Simulation summary

Compound	Space group	Functional	Density ρ [g/cm3]	ΔE vs. competing phases [meV per atom]	Cohesion energy [eV atom⁻¹]
Ga4SnC4	P63mc	r2SCAN	6.23	562	4.44